Calculated properties

At the HSE06 hybrid DFT level, CrMnF6 (R-3) shows a magnetic moment per atom of 0.12 μB per atom.
At the PET-OMat-S (machine-learned potential) level, CaBeSe2 (I-42d, no. 122) (remark: without LO-TO splitting) shows a maximum zone-center phonon frequency (no LO-TO splitting) of 487 cm^-1.
At the MACE-MPA-0+D3(BJ) (machine-learned potential) level, BiSb3P4S4 (P1, no. 1) shows a cell volume per atom of 24.2 Å^3/atom.
According to r2SCAN meta-GGA, CdTiN2 (I-42d, no. 122) (at the lattice parameters of ZnTiN2) has a hole effective mass (harmonic mean over directions) of 0.752 m_e.
According to MACE-MPA-0 (machine-learned potential), AuCuIn2O2Se2 (P-4m2) has a cell volume per atom of 17.6 Å^3/atom.
At the DFT (PBEsol) level, In6WO12 (R-3, no. 148) (under +1.8% shear between [1-100] and [0001]) shows an electron band mass of 0.24 m_e.
According to r2SCAN meta-GGA, Co5Pd (P-3m1, no. 164) has a density of states N(E) averaged over approximately E_F ± 0.2 eV of 0.776 states/eV per atom, a spin polarization near E_F of -63.88 % and a highest spin moment of any atom of 1.965 Bohr magnetons.
At the HSE06 hybrid DFT level, Mg5Pd4Ni (P4/mmm, no. 123) shows a calculated E_g of 0.00 eV.